Within PBEsol, Br1 I1 Na4 O1 (space group I4mm) is found to have a static εr of 9.2.